First-principles data

At the r²SCAN level, tetragonal Ta2Mo (space group P4/mmm) (remark: metallic, and in good metals electrons carry most of the heat) shows an electronic heat conductivity λe at 300 K by the Wiedemann–Franz–Lorenz law of 60 W/(m K), a bulk/shear modulus ratio of 3.48, a speed of sound (longitudinal) of 4.57 km/s, a transverse acoustic velocity of 2.09 km/s, a mean sound speed of 2.35 km/s, a TD of 271 K and a minimum lattice thermal conductivity κ_min of 0.73 W/(m K).

According to r²SCAN, tetragonal MnPd4Al5 (space group P4/mmm) has a Mn 3d electron count per atom (filled states) of 5.8, a normalized first moment of the occupied Mn 3d projected density of states about EF of -2.58 eV, a Pd 4d electron count per atom (filled states) of 9.4, a normalized first moment of the occupied Pd 4d projected density of states about EF of -4.18 eV, an Al 3p electron count per atom (filled states) of 2.2 and a normalized first moment of the occupied Al 3p projected density of states about EF of -4.21 eV.